Calculated properties

Compound & Space group & Case & Functional & Remark & net magnetization [μB per atom] \\
\hline
PdFe₅ & P-3m1, #164 & - & PBEsol & not the ground state & 2.22 \\
V2TaNbO8 & Immm & +1.6% uniaxial strain along [001] & revPBE & - & 0.33 \\
WNi₂CoO₆ & R3, #146 & at a pressure of 6 GPa & PBEsol+U & - & 0.30 \\
MnO₂ (manganese dioxide) & P4₂nm, #102 & +1.5% (001) biaxial strain & r2SCAN & - & 0.00 \\
Ba2NiGaF9 & P21 & - & PBE+U & - & 0.15 \\
NiPdPtFe & Pmmm, #47 & - & PBEsol & - & 1.16 \\
AlGaMnSe₄ & - & freestanding sheet & PBE & - & 0.64 \\
Li4MoFe3P4 & Amm2 & - & PBE & - & 0.24 \\
PdCo₃ & P-6m2, #187 & - & PBE & - & 1.35 \\
CrTi₂N₃ & P-3m1, #164 & shear strain of +6.75% between the [1-100] and [0001] directions & WC & - & 0.39 \\
CoPtCsF₆ & Imma, #74 & - & PBE+U & - & 0.31 \\
Bi₂MnTe₄ & R-3m, #166 & - & rev-vdW-DF2 & - & 0.71 \\
rutile vanadium dioxide & - & FM spin arrangement & PBE+U & - & 0.33 \\
rock-salt chromium nitride & Fm-3m, #225 & - & PBE & not the ground state; doubtful & 1.34 \\
RbCoGaF6 & Imma & - & r2SCAN & - & 0.00 \\
Al₂TiBiO₆ & R3, #146 & - & PBEsol & - & 0.10 \\
RuZrSr₂O₆ & I4/m, #87 & +1.5% (001) biaxial strain & r2SCAN & - & 0.20 \\
ZrTiV2O8 & C222 & -1% uniaxial strain along [100] & r2SCAN & - & 0.17 \\
CuAuO2 & R-3m & at 2 GPa & PBEsol & doubtful: the run may have ended in a false, metastable or unconverged electronic or spin state & 0.00 \\
CrCu₂SiO₅ & P4/nmm, #129 & - & r2SCAN & - & 0.22 \\
VWSe₂Te₂ & P-6m2, #187 & FM spin arrangement & PBEsol & - & 0.12 \\
FeCoGa2 & P4/mmm & - & PBE & - & 0.10 \\
EuPt2As2 & P4/nmm & - & PBE+U & - & 0.00 \\
NbTiCrN₃ & P3m1, #156 & -3% (0001) biaxial strain & PBEsol & - & 0.36 \\
InMn₂O₄ & Fd-3m, #227 & - & PBE+U & - & 1.29 \\
Sr2Mg2MnF10 & C2/m & - & PBE+U & - & 0.00 \\
RuIr₂CoSi₄ & Pm, #6 & at a pressure of 6 GPa & LDA & - & 0.00 \\
MoCrC₂ & R-3m, #166 & - & LDA & - & 0.37 \\
CoNi2Cu & P-6m2 & on the lattice of CoAg2Cu & PBE & - & 0.81 \\
alpha-FeSO4 & Cmcm & +1.2% uniaxial strain along [100] & HSE03 & - & 0.67 \\
TlCdVO4 & Cmcm & - & PBE+U & - & 0.00 \\
Ta4OsFe2Ir & R-3m & -1.2% uniaxial strain along [0001] & r2SCAN & - & 0.51 \\